Simulation summary

| Formula | Symmetry | System | Functional | Remark | Result |
|---|---|---|---|---|---|
| the aqueous reaction H2O + GaCl2(PH2)(H2O) → PH3 + GaCl2(OH)(H2O) | - | undissociated molecules at 1 mol/L in pure water, no explicit solvent | DLPNO-CCSD(T)/CBS//B3LYP-D4 plus ωB97M-V/SMD solvation | checked against only a few measurements | Gibbs free energy of reaction at 25 °C -10.5 kJ/mol |
| substrate-free ZrO2 film 6 cation layers thick, cut parallel to the (110) plane of the tetragonal P42/nmc crystal | - | HF adsorbed on both surfaces at 1 per 26 Å² each, indexed to lattice parameters 3.6, 3.6 and 5.2 Å | one-shot HSE06 on r²SCAN+rVV10 orbitals and geometries | not checked against measurements; it may have no barrier to the lower form; sensitive to the arrangement of H; only metastable; the k-mesh can miss a band edge | depth of the bulk conduction band minimum below the mean vacuum level of the two faces 2.98 eV |
| adsorbate-free W(110) | - | Cl atom (in Cl3Mo; bonded to Mo, and to 3 W of the surface) of the adsorbed product of the step MoCl4* → MoCl3* + Cl* (earlier: MoCl5 dissociates at its bond to Cl), surface coverage 0.88 nm⁻² | r²SCAN ΔSCF on r²SCAN+rVV10 geometries | its lab check passed, but had no case like this; the product may have lower forms | Cl 2p3/2 core-electron binding energy (CEBE) from EF on a scale anchored to one measured line 199.88 eV |
| HF/H3PO4-induced Si–O scission in Si(OH)2F-OSiH3 (a cluster mimicking SiO2) in aqueous medium | - | 3 additional explicit water molecules, 1 M preassociated etchant, associative pathway | ωB97M-V/C-PCM//B3LYP-D4 | this method missed its lab check; in ωB97M-V/SMD it lies below a neighboring minimum, so is no barrier from that side | ΔG(TS3, Si–O cleavage) vs. separated reactants at 25 °C 31.1 kJ/mol |
| gaseous Ti(N(CH3)2)4 | - | 10 Pa in 100 Pa N2 | unimolecular rate theory on CCSD(T)//PBE0-D3(BJ) | the same calculation in ωB97M-V missed its lab check on main-group rates | log10(k_tot/s⁻¹) for one-step unimolecular decomposition at 100 °C -10.8; log10(k_tot/s⁻¹) for one-step unimolecular decomposition at 200 °C -4.5; log10(k_tot/s⁻¹) for one-step unimolecular decomposition at 300 °C -0.7; log10(k_tot/s⁻¹) for one-step unimolecular decomposition at 400 °C 1.4; T at which k_uni,tot = 0.01 s⁻¹ (one-step decomposition) 260 °C |
| OsAl | Pm-3m | interstitial Os | DFT-r2SCAN | this method missed its lab check on diffusion in compounds; uses lower magnetic states in which it wasn't relaxed | diffusion energy barrier 0.28 eV; sum of defect formation energy and migration barrier, stoichiometric crystal at 300 °C 6.56 eV |
| clean α-Fe2O3(01-12) | - | reaction Fe* + SiCl4(g) → [1 Si in Fe's place, with 1 Cl adsorbed]* + FeCl3(g) at a top Fe atom (originally bonded to 5 O), simulation cell with a 1.35 nm² cross-section parallel to the surface | ωB97M-V//r²SCAN+rVV10 | not checked against measurements; a state may be metastable | energy change of the conversion reaction -1.00 eV |
| AlHMe2 adsorbed on bare C54-TiSi2(001) | - | molecularly adsorbed at 0.64 per nm² | rev-vdW-DF2 | not checked against measurements; the thin slab distorts; counts from the monomer, though the vapour can be largely dimers; the surface is metastable, as it has a lower form; at best metastable, as a reacted form is lower in r2SCAN+rVV10 | adsorption energy E_ads (negative = exothermic) -2.03 eV |
| amorphous indium-gallium oxide (1:1 In:Ga) | - | In atom (bonded to 6 O; 3.77 Å from the defect) at interstitial H (charge +1; as a hydroxyl; nearest metals Ga at 2.5 Å, Ga at 2.6 Å, In at 2.7 Å, In at 3.0 Å and In at 3.0 Å) | HSE06 on r²SCAN geometries | such values missed their lab check, which had only other elements; a learned potential made the glass | indium-115 quadrupolar coupling C_Q 322 MHz |
| atomic F adsorbed on Ru(0001), with a quarter layer of O in hcp hollows (2×2) | - | coverage of 0.99 nm⁻² | RPBE | not checked against measurements | adsorption energy E_ads (negative = exothermic) -3.73 eV; adsorption energy with respect to 1/2 F2(g) -2.75 eV |
| Si replacing one Ni atom at a depth of 4.4 Å in Ni-terminated δ-Ni2Si(100) | - | b < a < c setting | r²SCAN+rVV10 on rescaled rev-vdW-DF2 geometries | the same calculation in rev-vdW-DF2 missed its lab check on pure metals; the clean slab may be magnetic | Si-for-Ni substitutional energy E_subst (reference states: pure solid Si, pure ferromagnetic solid Ni) 1.53 eV |
| tungstenite (WS2) | No. 194 | Na dopant on a W site (NaW) | r²SCAN+rVV10 with HSE06 band edges | such peaks were too low in GaN | emission maximum assuming radiative hole capture by a center of charge -2 0.95 eV |
| missing O atom with N added, near the boundary of amorphous Al2O3 on amorphous InGaZnO4 | - | z = 0.2 Å into amorphous InGaZnO4, with z = 0 at interface 1 | DFT-HSE06 | one site in one model; this method missed its lab check | a_iso (14N, atom with the most spin, q = +2) 34.9 MHz |
| body-centred cubic molybdenum (110) surface carrying one silicon adatom per surface cell | - | surface cell area 112 Å² | PBEsol + Boltzmann transport | the same calculation in r2SCAN missed its lab check | surface diffuseness 1 − p (0 = fully specular) 0.360; Δρ·d per surface, thick-film limit, averaged over current directions 3.69 μΩ cm nm; thickness-normalized surface resistivity contribution, Δρ·t per surface, thick film, [001] current direction 4.42 μΩ cm nm; thickness-normalized surface resistivity contribution, Δρ·t per surface, thick film, [1-10] current direction 2.95 μΩ cm nm; defect cross-section for diffuse scattering 28.3 Å²; rise in ρd above the clean-surface value, normalised to one defect per nm² 2.90 μΩ cm nm |
| adsorbed H atom (H_ad) on free-standing monolayer 1T-ZrSe2 | - | - | dielectric-dependent range-separated hybrid r²SCAN | depends on the cell's size; the same atoms are lower as another defect; such values missed their lab check | acceptor ionization energy (0/-1) 1.36 eV; Ec − ε(0/-1) 0.46 eV; defect level ε(0/-1) with respect to the vacuum level -5.14 eV |
| isolated neutral Sc–Ti diatomic system | - | lowest unrestricted SCF solution located | scalar-relativistic CCSD(T) | unlike r2SCAN's | number of excess majority-spin electrons at a distance of 1.2 Å 1 |
| gaseous Zr(NCO)4 | - | name: tetrakis(isocyanato)zirconium | r²SCAN-D4//ωB97X-D3(BJ) | not checked against measurements | VIE 10.11 eV; IP_ad 10.23 eV; EA_vert 1.11 eV; EA (adiabatic) 1.62 eV; E(neutral) − E(anion) at the anion's equilibrium geometry 2.37 eV |
| Ge–H bond-breaking reaction of SiGe with HF in aqueous media (cluster model: GeH(SiH3)F–H) | - | associative attack at 1 molar etchant, with 3 more water molecules included explicitly | ωB97M-V/C-PCM//B3LYP-D4 | this method missed its lab check | ΔG of the reactant complex vs. separated reactants (25 °C) 24.1 kJ/mol; Gibbs energy of the addition intermediate at 25 °C measured from the isolated reactants 53.0 kJ/mol; G_rel of TS2 (Ge-H scission, 2 H transfers, T = 25 °C, isolated reactants as zero) 131.6 kJ/mol; relative Gibbs energy of the post-reaction complex (25 °C, separated reactants as zero) -7.5 kJ/mol |
| cyclo[CH(SiCl2)CHCHCHCH]* -> (Cp)* + SiCl2* on Co/Si-terminated CoSi(100) | - | - | r²SCAN+rVV10//rev-vdW-DF2 | the same calculation in rev-vdW-DF2 missed its lab check; the slab's lower magnetic state isn't used | activation energy from the adsorbed reactant 0.70 eV |
| Si4O5N2 (amorphous) | - | reaction Si-N + NH3 → Si-NH2 + H-N of one molecule with one Si-N bond, at one 1.76 Å bond picked as typical, with the attacked Si bonded to 3 O and 1 N, and the leaving N to 3 Si at angles of 111° and 119° to the bond, at the transition state | r²SCAN+rVV10 | a learned potential made the glass; a higher saddle may lie on the way | Bader effective charge of the Si being attacked 3.19 e; Bader charge on the leaving N atom -2.12 e; Bader charge of the molecule-derived N -1.48 e; Bader charge of the transferred hydrogen 0.51 e |
| isolated neutral Cr–Te diatomic system | - | energies in the center-of-mass system, collision at zero impact parameter, lowest state found | scalar-relativistic r²SCAN | not checked against measurements | classical turning point at 1000 eV 0.615 Å; classical turning point at 3000 eV 0.4356 Å |
| 2H-WSe2 | - | P interstitial (P_i) | r²SCAN+rVV10 | - | nearest-neighbor P-Se distance (charge state +1) 2.09 Å; nearest-neighbor P-Se distance (charge state 0) 2.08 Å; nearest-neighbor P-Se distance (charge state -1) 2.06 Å |
| a free-standing (0001) film of 8 cation layers cut from α (corundum, R-3c) Al2O3 | - | indexed on a 4.8 × 4.8 × 13.0 Å cell, with 1 × (O replaced by NH) on each face per 20 Å² cell | r²SCAN+rVV10 | not checked against measurements | ECN of cation layer 1 from each surface, averaged over the two sides 4.3; ECN of cation layer 2 from each surface, averaged over the two sides 5.9; ECN of cation layer 3 from each surface, averaged over the two sides 5.8; ECN of cation layer 4 from each surface, averaged over the two sides 5.8 |
| Ge | Fd-3m | ordered alloy with Sn on 1 of 2 Ge sites, neutral GeSn cell of symmetry F-43m, in shear on (111) along [11-2], other stresses relaxed | DFT-PBEsol | - | shear stress based on instantaneous area at a shear strain γ of 21% 3.09 GPa; shear stress based on instantaneous area at a shear strain γ of 24.5% 3.00 GPa; shear stress based on instantaneous area at a shear strain γ of 28% 2.85 GPa |